Computed values

Compound  Symmetry  Case  Theory  Result
CGe13Si2  P3m1  biaxially strained by +2% in the (0001) plane  PBEsol  volume 22 Å³/atom
FeGa12  Im-3  -  r2SCAN  energy of formation 0.1 eV/atom